DFT results

When Cu on Si's site in 3C-SiC (F-43m) (charge -1, 2 unpaired electrons) is calculated with PBEsol (partly with r2SCAN force constants) + T-matrix (remark: not checked against measurements; the defect's scattering is probably a little low; a charged defect's resonance can depend on the cell's size; leaves out scattering by the defect's spin or reorientation; rough, as its electronic state depends on the k-points; sensitive to a small gap between the defect's levels), the lowest frequency of resonant phonon scattering, identified from phase shifts, sharp or broad is 2.7 THz.